With r²SCAN+rVV10, we obtain for the etch step F2(g) → F (on a further Si) + F (on the site's own Si), with the surface's Si-Si (the named bond) parted (the first reaction of F2 near the Si-Si back bond of (*O)(*Si)(*SiH)SiH; O inserted in one of its back bonds) on silicon (100) surface in the 2×1 reconstruction with one hydrogen atom at each end of every dimer (in-plane cell area of 1.18 nm²) an outward supercell dipole with surface-bound products minus that of the starting surface of -0.13 e Å.
Calculations on the etch step (*O)3SiCl + HF(g) → (*O)2SiClF + *OH (HF breaking the Si-O back bond) on α-cristobalite SiO2(101) with 4.9 single silanols per nm² (1.63 nm² cell) with r²SCAN+rVV10 yield an outward supercell dipole with surface-bound products minus that of the starting surface of 0.12 e Å.
Calculations on the etch step (*Ge)(*GeH)GeF2 + F2(g) → (*Ge)GeF3 + *GeHF (F2 breaking the Ge-Ge chain bond; once the site has reacted with 1 HF) on Ge(110) surface with each topmost Ge atom bonded to one H atom (in-plane cell area of 1.36 nm²) with r²SCAN+rVV10 yield an outward supercell dipole with surface-bound products minus that of the starting surface of -0.16 e Å.